DFT results

harmonic transition-state theory on optB88-vdW//rev-vdW-DF2 run on reaction MoF* + H* → Mo* + HF* on Si-terminated Mo3Si(110) (remark: the same calculation in rev-vdW-DF2 missed its lab check on barriers; the saddle is only one stage's, and another may be higher; DFT didn't follow the whole path) finished: log10(kf/s⁻¹) at 200 °C, per site at unit coverages = -2.5, log10(kf/s⁻¹) at 300 °C, per site at unit coverages = 0.2, log10(kf/s⁻¹) at 400 °C, per site at unit coverages = 2.2, common logarithm of the rate constant of the back reaction in s⁻¹ per site, at 300 °C and unit coverages = 12.7
harmonic transition-state theory on rev-vdW-DF2 run on reaction RhO(EtCp)* → RhO* + (EtCp)* on Rh(211) (remark: this method missed its lab check on barriers; a bond is so stretched that an adsorbate may be little more than its pieces; the saddle has no imaginary mode on a rigid slab; the barrier may be far too high, as the path may not begin at the reactant's lowest pose) finished: log10(kf/s⁻¹) at 200 °C = 9.7, log10(kf/s⁻¹) at 300 °C = 10.2, log10(kf/s⁻¹) at 400 °C = 10.6
harmonic transition-state theory on r2SCAN+rVV10//rev-vdW-DF2 run on elementary step TiF3* → TiF2* + F* over the silicon-terminated (021) facet of C49-phase TiSi2 (axis convention a < c < b) (remark: the same calculation in rev-vdW-DF2 missed its lab check on barriers; the surface itself rearranges) finished: log10(kf/s⁻¹) at 200 °C = 4.7, log10(kf/s⁻¹) at 300 °C = 6.2, log10(kf/s⁻¹) at 400 °C = 7.2, common logarithm of the rate constant of the back reaction in s⁻¹ per site, at 300 °C and unit coverages = 8.1
harmonic transition-state theory on RPBE//rev-vdW-DF2 run on CH3CN(ads) → CH2CN(ads) + H(ads) on Si-terminated CoSi2(111) finished: log10(kf/s⁻¹) at 200 °C = -2.5, log10(kf/s⁻¹) at 300 °C = 0.2, log10(kf/s⁻¹) at 400 °C = 2.1, common logarithm of the rate constant of the back reaction in s⁻¹ per site, at 300 °C and unit coverages = 4.4, log10 of the reactive sticking coefficient at 300 °C = -14.0
harmonic transition-state theory on RPBE//rev-vdW-DF2 run on reaction Ni(tmeda)(C2H5)Cl* → Ni(tmeda)Cl* + C2H5* on Al/Ni-terminated NiAl(110), tmeda: tetramethylethylenediamine finished: log10(kf/s⁻¹) at 200 °C = 0.9, log10(kf/s⁻¹) at 300 °C = 3.0, log10(kf/s⁻¹) at 400 °C = 4.5, common logarithm of the rate constant of the back reaction in s⁻¹ per site, at 300 °C and unit coverages = -1.8
harmonic transition-state theory on r2SCAN+rVV10//rev-vdW-DF2 run on reaction Ru(CH3C(O)CHC(CH2)O)(acac)(CO)2* → Ru(acac)(CO)2* + CH3C(O)CHC(CH2)O* on Ru(10-15), acac: acetylacetonate (remark: the same calculation in rev-vdW-DF2 missed its lab check on barriers; the barrier may be far too high, as the path may not begin at the reactant's lowest pose) finished: log10(kf/s⁻¹) at 200 °C = 7.0, log10(kf/s⁻¹) at 300 °C = 8.1, log10(kf/s⁻¹) at 400 °C = 8.8, common logarithm of the rate constant of the back reaction in s⁻¹ per site, at 300 °C and unit coverages = -1.3
harmonic transition-state theory on optB88-vdW//rev-vdW-DF2 run on CH2CCH(ads) → CH2C(ads) + CH(ads) on NiSi(010) (Ni–Si termination, axis order b < a < c) (remark: the same calculation in rev-vdW-DF2 missed its lab check on barriers) finished: log10(kf/s⁻¹) at 200 °C = -4.5, log10(kf/s⁻¹) at 300 °C = -1.3, log10(kf/s⁻¹) at 400 °C = 0.9, common logarithm of the rate constant of the back reaction in s⁻¹ per site, at 300 °C and unit coverages = -1.9
harmonic transition-state theory on rev-vdW-DF2 run on surface reaction BH3(ads) + F(ads) → BH2(ads) + HF(ads) on Mo(111) (remark: this method missed its lab check on barriers) finished: log10(kf/s⁻¹) at 200 °C, per site at unit coverages = -0.6, log10(kf/s⁻¹) at 300 °C, per site at unit coverages = 1.8, log10(kf/s⁻¹) at 400 °C, per site at unit coverages = 3.5, common logarithm of the rate constant of the back reaction in s⁻¹ per site, at 300 °C and unit coverages = 12.2
harmonic transition-state theory on rev-vdW-DF2 run on reaction Mo((CH3)3CN)(N(CH3)2)2* → Mo(N(CH3)2)2* + (CH3)3CN* on Si-terminated hexagonal MoSi2(10-11) (remark: this method missed its lab check on barriers; the saddle has no imaginary mode on a rigid slab) finished: log10(kf/s⁻¹) at 200 °C = 8.6, log10(kf/s⁻¹) at 300 °C = 9.4, log10(kf/s⁻¹) at 400 °C = 9.9, common logarithm of the rate constant of the back reaction in s⁻¹ per site, at 300 °C and unit coverages = 0.9
harmonic transition-state theory on rev-vdW-DF2 run on SiCl2I(ads) → SiCl2(ads) + I(ads) on Si-terminated NiSi2(111) (remark: this method missed its lab check on barriers) finished: log10(kf/s⁻¹) at 200 °C = 5.1, log10(kf/s⁻¹) at 300 °C = 6.4, log10(kf/s⁻¹) at 400 °C = 7.3, common logarithm of the rate constant of the back reaction in s⁻¹ per site, at 300 °C and unit coverages = 5.8
harmonic transition-state theory on rev-vdW-DF2 run on the reaction Al(CH3)2BrCl* → Al(CH3)BrCl* + CH3* on Al-terminated Al3Ta(110) (remark: this method missed its lab check on barriers; only an estimate, as no saddle converged) finished: log10(kf/s⁻¹) at 200 °C = 2.1, log10(kf/s⁻¹) at 300 °C = 3.8, log10(kf/s⁻¹) at 400 °C = 4.9, common logarithm of the rate constant of the back reaction in s⁻¹ per site, at 300 °C and unit coverages = -0.5
harmonic transition-state theory on RPBE//rev-vdW-DF2 run on the reaction CH2CHC* → CHCHC* + H* on Ru/Si-terminated CsCl-type RuSi(110) finished: log10(kf/s⁻¹) at 200 °C = -0.9, log10(kf/s⁻¹) at 300 °C = 1.6, log10(kf/s⁻¹) at 400 °C = 3.3, common logarithm of the rate constant of the back reaction in s⁻¹ per site, at 300 °C and unit coverages = 3.9